Calculated properties

Cu2SnSe2Te (space group Imm2, No. 44) was studied in GGA-PBEsol, where its N(E) within ~0.2 eV of EF equals 0.105 states/eV per atom.
Within HSE06, Mg2HfIn (space group P4/mmm, No. 123) is found to have a N(E) within ~0.2 eV of EF of 0.332 states/eV per atom, a Fermi-surface average of vF of 6.552 10⁵ m/s, a Hill-averaged shear modulus GH of 48.75 GPa, an E_VRH of 119.3 GPa, a stiffness matrix element C11 of 120.2 GPa and a stiffness matrix element C12 of 64.96 GPa.
Within rVV10, CuAgIrBr6 (space group R3, No. 146) (-1.2% biaxial strain parallel to (0001)) is found to have a N(E) within ~0.2 eV of EF of 0.873 states/eV per atom, a strain energy per atom of 1.680 meV atom⁻¹ and a ⟨σ∥⟩ (tension positive) of -0.889 GPa.
BaSr4Ca (space group Amm2, No. 38) was studied in GGA-PBEsol, where its N(E) within ~0.2 eV of EF equals 1.364 states/eV per atom.
Within SCAN+rVV10, KCd2Hg2Sb3 (space group R-3m) is found to have a N(E) within ~0.2 eV of EF of 0.074 states/eV per atom.
Cr3Ni (space group Cmmm, No. 65) was studied in r²SCAN, where its N(E) within ~0.2 eV of EF equals 0.882 states/eV per atom and its Fermi-surface average of vF equals 3.292 10⁵ m/s.
Hf6SnSi (space group Pm-3) (on the lattice of Hf6WSi) was studied in LDA, where its N(E) within ~0.2 eV of EF equals 1.107 states/eV per atom.
HfTaSe4 (space group P-3m1) (+0.5% biaxial strain in the (0001) plane) was studied in LDA, where its N(E) within ~0.2 eV of EF equals 0.430 states/eV per atom.
Sr2Ni6Sn (space group C2/m, No. 12) (-0.5% [100] uniaxial strain) was studied in r²SCAN, where its N(E) within ~0.2 eV of EF equals 0.845 states/eV per atom, its strain energy per atom equals 0.006 meV atom⁻¹ and its tension-positive uniaxial stress equals -0.232 GPa.
Ir3Fe3Cu2 (space group Cmmm, No. 65) (-3.6% biaxial strain parallel to (001)) was studied in OFR2, where its N(E) within ~0.2 eV of EF equals 0.876 states/eV per atom, its near-EF spin polarization equals 3.22 % and its largest local spin magnetic moment μ_spin equals 2.645 μ_B.
Within r²SCAN, Pb2CGe (space group R3m) (-0.75% uniaxial strain along [0001]) is found to have a N(E) within ~0.2 eV of EF of 0.213 states/eV per atom, a Fermi-surface average of vF of 5.735 10⁵ m/s, a strain energy per atom of 0.480 meV atom⁻¹ and a tension-positive uniaxial stress of -0.716 GPa.
Within HSE06, TiTaCo3Ag (space group R3m, No. 160) (in the TiTaCo3Cu lattice) is found to have a N(E) within ~0.2 eV of EF of 0.614 states/eV per atom.
Within r²SCAN, B2 IrAl (+3% [110] uniaxial strain) (remark: doubtful) is found to have a N(E) within ~0.2 eV of EF of 0.339 states/eV per atom.
Within HSE06, TiCr2S6 (space group C2/m, No. 12) (-0.75% [010] uniaxial strain) is found to have a N(E) within ~0.2 eV of EF of 0.299 states/eV per atom, a near-EF spin polarization of 36.54 % and a largest local spin magnetic moment μ_spin of 2.803 μ_B.
Within LDA, HgRhF6 (space group R-3) is found to have a N(E) within ~0.2 eV of EF of 0.821 states/eV per atom.
Within OFR2, Ti2V3Rh (space group R-3m, No. 166) is found to have a N(E) within ~0.2 eV of EF of 0.586 states/eV per atom.